We ran PBE+D3(BJ) on SbVSe4 (P-6m2, No. 187) ((11-20)-plane biaxial strain: +3%, cell clamped out of plane) and found that its ⟨dNN⟩ is 2.664 Å, its d_min(V–first shell) is 2.547 Å and its largest V–ligand distance in the first coordination shell is 2.572 Å.
We ran PBE on PtFe5 (C2/m) (on the lattice of PtNi5) and found that its ⟨dNN⟩ is 2.544 Å and its ⟨dNN⟩ (Fe site, 12-fold coordination) is 2.555 Å.
When SiC (P3m1, No. 156) ((10-10)-plane biaxial strain: +3%, cell clamped out of plane) is calculated with PBE, the ⟨dNN⟩ is 1.916 Å, the d_min(Si–first shell) is 1.915 Å and the largest Si–ligand distance in the first coordination shell is 1.959 Å.
We ran PBEsol on MoVN2 (P4/mmm, No. 123) (fixed ZrVN2 cell) and found that its ⟨dNN⟩ is 2.178 Å and its ⟨dNN⟩ (Mo site, 6-fold coordination) is 2.181 Å.
When Ga2NAs (R3m, No. 160) (sheared by +0.75% between the [11-20] and [0001] axes) is calculated with PBE, the ⟨dNN⟩ is 2.115 Å, the d_min(As–first shell) is 2.366 Å and the largest As–ligand distance in the first coordination shell is 2.485 Å.
When Sb10Se3 (R-3m, No. 166) (fixed Sb10Te3 cell) is calculated with PBE+D3(BJ), the ⟨dNN⟩ is 2.929 Å and the mean radius of the first coordination shell around the selenium site is 2.964 Å.
When In3GaO6 (R3) (-3% biaxial strain in the (0001) plane, other dimensions held) is calculated with PBEsol, the ⟨dNN⟩ is 2.003 Å, the d_min(In–first shell) is 2.066 Å and the largest In–ligand distance in the first coordination shell is 2.229 Å.
When ZrGeO4 (P-4m2, No. 115) is calculated with PBE (remark: doubtful), the ⟨dNN⟩ is 1.957 Å and the ⟨dNN⟩ (Zr site, 4-fold coordination) is 1.985 Å.